isolated Cu atom on free-standing monolayer 1H-MoS₂ containing a tilt grain boundary of misorientation angle 21.8° made of 5- and 7-membered rings with S-S homoelemental bonds | RPBE on r2SCAN+rVV10 geometries (remark: not checked against measurements; leaving the opening costs more) | penetration barrier through the sheet from the landing site: 0.32 eV
H-atom loss on electron ionization of gaseous IrH₂F (products: IrHF⁺ + H + 2 e⁻) | ωB97M-V//ωB97X-D3(BJ) (remark: not checked against measurements) | thermodynamic threshold energy at 0 K: 12.48 eV
reaction Ni(CH₃NC(CH₃)NCH₂)* → Ni* + CH₃NC(CH₃)NCH₂* on Al/Ni-terminated NiAl(110) | rev-vdW-DF2 | nickel-nitrogen distance in the activated complex (bond being broken): 2.37 Å | imaginary frequency of the transition state (magnitude, rigid slab): 113 cm^-1 | Bader charge on the adsorbate in the transition state (net): -1.58 e | ZPE difference between transition state and initial state: -0.04 eV
amorphous In-Ga-Zn oxide (In:Ga:Zn = 3:1:1), O atom (bonded to 3 In and 1 Zn at 1.95 to 2.45 Å), defect-free, quenched sample 2 | HSE06 on r2SCAN geometries (remark: such values missed their lab check; a learned potential made the glass) | C_Q (e²qQ/h) of ¹⁷O: 1.73 MHz
sandwich of non-crystalline SiO₂ between TiN(001) slabs (oxygen content raised by 1.7 atoms per nm²), O atom (bonded to 2 Si at 1.62 to 1.71 Å with an angle of 96°; 2.5 Å from the defect's centre; 3.8 Å into the amorphous SiO2 from the electrode's outer plane) at interstitial H (2.0 Å into the amorphous SiO2 from the electrode's outer plane) in a stack | PBEsol ΔSCF on r2SCAN geometries (remark: atoms' shifts narrowly missed their lab check; one small model of the interface) | O 1s core-level shift relative to the same atom in the defect-free structure: -1.12 eV | ΔEB^initial(O 1s) vs. the same atom without the defect: -1.13 eV | final-state (screening) contribution to the O 1s binding energy shift relative to the same atom in the defect-free structure: 0.01 eV
H atom transfer from adsorbed CH₃CH(CH₂)CH₃ to the Al-terminated RuAl(100) surface, leaving CH₃C(CH₂)CH₃* | optB88-vdW//rev-vdW-DF2 (remark: not checked against measurements) | ΔE of reaction with adsorbates at infinite separation: 0.37 eV
an O vacancy in amorphous In-Ga-Zn oxide (In:Ga:Zn = 1:1:4), 156-atom sample no. 2 | HSE06 + transition-state theory with r2SCAN prefactors (remark: a learned potential made the glass; not checked against measurements; corrected for the glass's own relaxation) | log10 of the defect diffusion coefficient in cm²/s for charge state +2 at 100 °C: -19.7 | log10 of the defect diffusion coefficient in cm²/s for charge state +2 at 200 °C: -15.4 | log10 of the defect diffusion coefficient in cm²/s for charge state +2 at 300 °C: -12.6 | log10 of the defect diffusion coefficient in cm²/s for charge state +2 at 400 °C: -10.6
an O vacancy with added 2 H near the interface of amorphous Al2O3 on amorphous InGaZnO4, 5.1 Å into the amorphous Al2O3 from interface 1 | r2SCAN meta-GGA (remark: one site in one model; the passivant doesn't stay bonded at the defect; the same calculation in HSE06 missed its lab check) | thermodynamic transition level ε(+4/+2) relative to the valence band maximum of amorphous InGaZnO₄: 1.25 eV
2H-WS2 (P63/mmc) with P on 1.56% of the S sites (5.7×10²⁰ cm⁻³), bulk layered crystal, periodic array of neutral dopants, at the undoped r2SCAN+rVV10 lattice, no spin-orbit coupling | LAK on r2SCAN+rVV10 geometries (remark: not checked against measurements) | hole–dopant scattering potential (rms matrix element × cell volume) for states 0.57 Å⁻¹ apart and 0.52 eV from the band edge: 110 eV Å³
hydroxylated α-quartz SiO₂(0001) with 9.7 geminal silanols per nm², etch step (*O)2Si(OH)2 + HF(g) + HF(g) → (*O)SiF(OH)2 + *OH + HF(g) (HF breaking the Si-O back bond, with a second HF as the proton's relay), 1.44 nm² cell | r2SCAN+rVV10 (remark: the saddle covers only a later part of the step) | Bader charge of the reacting O atom at the transition state: -1.49 e | Bader charge of the reacting Si atom at the transition state: 3.34 e
elementary step C₂H₂_ad → 2 CH_ad on Ir(111) with a Zn precoverage of 15.5 × 10¹⁴ atoms/cm², 1.03 nm² cell | harmonic transition-state theory on RPBE//rev-vdW-DF2 (remark: the saddle has no imaginary mode on a rigid slab) | decadic logarithm of the forward rate coefficient in s⁻¹ at 200 °C: -10.9 | decadic logarithm of the forward rate coefficient in s⁻¹ at 300 °C: -6.7 | decadic logarithm of the forward rate coefficient in s⁻¹ at 400 °C: -3.8 | log10 kb (s⁻¹ per site, unit coverages) at 300 °C: 9.3 | log10 of the reaction probability per incident gas molecule at 300 °C: -23.2
third transition state in the aqueous cleavage of the Si-F bond of SiF3-F by NH3, 3 further explicit waters, etchant at 1 mol/L, associative path; at this point: Si-N forms | ωB97M-V/SMD//B3LYP-D4 | Si-F Wiberg bond order (bond to the leaving group): 0.60 | intrinsic atomic orbital (IAO) charge on the Si center: 2.07 e | q_IAO(leaving F): -0.60 e | bond order (Wiberg) of the nascent Si–N bond: 0.04
SnPdLa (space group Pnma), r2SCAN structure, axes b < a < c | DFT (PBEsol) | ρ₀λ product along a (constant mean free path approximation): 21.4 ×10⁻¹⁶ Ω m² | ρ₀λ product along b (constant mean free path approximation): 15.7 ×10⁻¹⁶ Ω m² | ρλ along the c axis at constant λ: 25.2 ×10⁻¹⁶ Ω m² | ρλ product (constant mean free path, from the direction-averaged conductivity): 20.0 ×10⁻¹⁶ Ω m²
gaseous Zr(NMe2)4, name: tetrakis(dimethylamido)zirconium (TDMAZ) | r2SCAN-D4//ωB97X-D3(BJ) (remark: not checked against measurements; the ion is at best metastable) | adiabatic electron affinity: -0.34 eV | anion vertical detachment energy: 0.26 eV
amorphous InGaZnO4 of low density (4.75 g/cm³), O atom (bonded to 1 In and 2 Ga; to 2 In and 1 Ga without the defect; 3.74 Å from the defect) at interstitial H (charge +1; as a hydroxyl; nearest metals Ga at 2.2 Å, Zn at 2.3 Å, Zn at 2.4 Å, In at 3.1 Å and Ga at 3.1 Å) | r2SCAN meta-GGA (remark: not checked against measurements; a learned potential made the glass; includes a lasting rearrangement of the glass; without the cell's charged background, about 0.2 eV higher per unit of positive charge; with the core hole its sign may differ) | initial-state O 1s core-level shift (CLS) from the mean O binding energy in the defect-free film: 0.22 eV | initial-state contribution to the O 1s binding energy shift, referenced to the same atom with no defect present: 0.95 eV
Cl-terminated Si(100)-(2×1) (one Cl per dimer atom), surface Cl atom (bonded to Si of the adsorbate; 2.8 Å above the adsorbate-free surface's top heavy atom) beside reacted SiH2I2 (split into ClH2ISi (with Cl from the slab, with no bond to the surface) and I (on Si)), coverage 0.85 per nm² | r2SCAN ΔSCF on r2SCAN+rVV10 geometries (remark: its lab check passed, but had no case like this; other products may be lower) | Cl 2p3/2 BE (vs. E_vac of the adsorbate-free surface, one-point calibration to experiment): 205.34 eV
hydroxylated monoclinic ZrO2(-111), with 4.5 bridging OH per nm², reaction MoCl5 → MoCl4* + Cl* at a full inhibitor layer of (dimethylamino)trimethylsilane (bound by SiMe3(NMe2) + H* → SiC3H9* + C2H7N; 3.0 per nm²), 1.33 nm² cell | HSE06-D3(BJ)//r2SCAN+rVV10 (remark: not checked against measurements; from a constrained structure, not a true saddle; the top may be a constrained point on the way into the layer) | apparent activation energy relative to the separated reactants: 0.22 eV | ΔE‡ shift of the TS level by the inhibitor (inhibited − uninhibited, best site on each): 3.64 eV
TiB2 (space group P6/mmm), neutral B vacancy, removed B referred to the pure element | r2SCAN+rVV10 on rescaled r2SCAN geometries (remark: not checked against measurements) | formation enthalpy: 3.29 eV
atomic Br adsorbed on Mo(110) precovered with 6.2 Br per nm², 1.12 nm² cell | r2SCAN+rVV10//rev-vdW-DF2 (remark: the same calculation in rev-vdW-DF2 missed its lab check on clean surfaces) | chemisorption or physisorption energy (negative if bound): -3.87 eV | shift in adsorption energy vs. the clean surface (positive if weaker): 0.37 eV
Al₀.₆₇Sc₀.₃₃N:Be (layered hexagonal, planarity enforced, Be = 12.5% of cations, compensating V_N = 4.17% of N sites), stress-free, one quasi-random Al26Sc16Be6N46 cell | r2SCAN+rVV10 (remark: not checked against measurements) | energy referenced to the wurtzite polymorph: 104.7 meV per formula unit
fragmentation of adsorbed SiH₃SiH₂SiH₂ into SiH₂SiH₂ and SiH₃ adspecies on Si-terminated NbSi₂(101̄2) | r2SCAN+rVV10//rev-vdW-DF2 (remark: the same calculation in rev-vdW-DF2 missed its lab check) | energy barrier for the surface reaction from the adsorbed initial state: 0.27 eV
aqueous cleavage of the Si-N bond of Si(OSi(OH)3)(OH)2-NHSiH3 (a cluster model of nitride with silica on it) by water, 3 further explicit waters, in pure water, associative path | LC-ωPBE-D3(BJ)/SMD//B3LYP-D4 (remark: this method missed its lab check; ωB97M-V's Si-N barriers are far below those from measured etch rates) | overall free-energy barrier ΔG‡ (25 °C, largest climb from the reactants or any earlier minimum): 76.6 kJ/mol | lg(k/s⁻¹) per bond from Eyring theory in pure H2O at 25 °C: -0.6
(101̄0) surface of AlN with one NH₂ group bonded to each outermost aluminum and one hydrogen atom to each outermost nitrogen, band of the C-H stretch of CH2 bonded to C and N (the 2nd highest in wavenumber of 3 such; one mode per cell) at the reacting site after the step N-H* + Hf(NEtMe)4 → N-Hf(NEtMe)3* + HNEtMe, 0.9 nm² cell | DFT (PBEsol) (remark: not checked against measurements; the product may have lower forms; rough, from few k-points) | absolute IR intensity A per cell (E ∥ surface, both directions summed): 3.8 km/mol
the reaction HMe-amd* → Me-amd* + H* on Si-terminated IrSi(011) (axes b < a < c), HMe-amd: N,N'-dimethylacetamidine, Me-amd: N,N'-dimethylacetamidinate | harmonic transition-state theory on optB88-vdW//rev-vdW-DF2 (remark: the same calculation in rev-vdW-DF2 missed its lab check on barriers) | decadic logarithm of the forward rate coefficient in s⁻¹ at 200 °C: 6.9 | decadic logarithm of the forward rate coefficient in s⁻¹ at 300 °C: 8.0 | decadic logarithm of the forward rate coefficient in s⁻¹ at 400 °C: 8.8 | log10 kb (s⁻¹ per site, unit coverages) at 300 °C: 6.1 | log10 of the reaction probability per incident gas molecule at 300 °C: 0.0